First-principles data

compound	symmetry	case	method	remark	result
ordered In$_{0.25}$Al$_{0.75}$P	P$\bar{4}$3m, No. 215	Al-site Pd (Pd$_\text{Al}$), alloy with ordered site occupancies	DFT (r2SCAN)	-	Pd–P nearest-neighbour bond length for charge -2 2.38 angstrom; Pd off-site displacement, q = -2 0.01 angstrom
ordered Ga$_{0.25}$Al$_{0.75}$P	P$\bar{4}$3m, No. 215	Ga-site Pd (Pd$_\text{Ga}$), alloy with ordered site occupancies	DFT (r2SCAN)	this charge state isn't settled	Pd–P nearest-neighbour bond length for charge +1 2.34 angstrom; Pd off-site displacement, q = +1 0.19 angstrom; Pd–P nearest-neighbour bond length for charge 0 2.39 angstrom; Pd off-site displacement, q = 0 0.01 angstrom; Pd–P nearest-neighbour bond length for charge -1 2.38 angstrom; Pd off-site displacement, q = -1 0.12 angstrom